Computed values

At the embedded-cluster CASCI(3,5) on r2SCAN orbitals level, Cr³⁺-activated Cs2LiScCl6 under 8 GPa shows a Franck–Condon excitation energy of the ⁴T_2 state of 1.575 eV, a ⁴T_2 absorption–emission Stokes shift of 0.290 eV and an optical emission energy of 1.286 eV.